Simulation summary

The 24 Ga atoms in amorphous InGaZnO4 (defect-free, quenched sample 5) was studied in DFT (r2SCAN) (remark: such values missed their lab check; a learned potential made the glass), where its mean size of the quadrupole coupling C_Q of ⁷¹Ga (over all) equals 16.6 MHz, its mean size of the quadrupole coupling C_Q of ⁷¹Ga (over the 18 bonded to 4 O) equals 16.4 MHz and its mean size of the quadrupole coupling C_Q of ⁷¹Ga (over the 5 bonded to 5 O) equals 18.9 MHz.

Within LAK on r²SCAN geometries, the 12 Ga atoms in amorphous InGaZnO_x (In/Ga/Zn molar ratio 2/1/3) (defect-free, quenched sample 1) (remark: such values missed their lab check; a learned potential made the glass) is found to have a mean size of the quadrupole coupling C_Q of ⁷¹Ga (over all) of 15.1 MHz, a mean size of the quadrupole coupling C_Q of ⁷¹Ga (over the 6 bonded to 4 O) of 13.3 MHz and a mean size of the quadrupole coupling C_Q of ⁷¹Ga (over the 6 bonded to 5 O) of 16.9 MHz.